gaseous YCp2(tBu) by PBE0-D3(BJ) → magnitude of the dipole moment 1.82 D, HOMO level -5.19 eV, calculated energy difference between the LUMO and the HOMO 3.99 eV, ZPE 751.7 kJ mol⁻¹, molar entropy under standard conditions of pressure, 298 K 532 J/(mol K), harmonic frequency of the mode with the highest IR intensity 2939 cm-1
Pd2Si in P-62m, 0.2 atomic percent excess silicon by PBEsol + transition-state theory with r2SCAN vibrations (remark: the same calculation in r2SCAN missed its lab check on diffusion in compounds; the vibrations may not be converged with the k-points; the crystal distorts easily, so it may depend on the cell; may be far off, as the crystal is nearly unstable; a lower path may exist) → log10 of the mass-transport (not tracer) diffusion coefficient of whole formula units in cm²/s at 100 °C along the c axis -24.8, log10 of the mass-transport (not tracer) diffusion coefficient of whole formula units in cm²/s at 300 °C along the c axis -17.1, log10 of the mass-transport (not tracer) diffusion coefficient of whole formula units in cm²/s at 400 °C along the c axis -15.0
tantalum at the Σ5 (310)[001] symmetric tilt grain boundary in fcc copper, solute concentration at the boundary of 1 atom/0.81 nm² by PBEsol (remark: only its sign in r2SCAN was checked against measurements) → Δ(2γ_int) per solute atom in the Rice-Wang model, solute in the as-cleaved position (negative = embrittling) 1.84 eV
gas-phase ligand exchange Pt(acac)2 + SiH2Cl2 → Pt(acac)Cl + SiH2ClOC(CH3)(CHC(CH3)(O)), acac: acetylacetonate by transition-state theory with Eckart tunneling on PBE0-D3(BJ)//ωB97X-D3(BJ) (remark: not checked against measurements) → log10 k at 100 °C (high-pressure limit, k in cm³ molecule⁻¹ s⁻¹) -30.7, log10 k at 200 °C (high-pressure limit, k in cm³ molecule⁻¹ s⁻¹) -27.4, log10 k at 300 °C (high-pressure limit, k in cm³ molecule⁻¹ s⁻¹) -25.2, log10 k at 400 °C (high-pressure limit, k in cm³ molecule⁻¹ s⁻¹) -23.6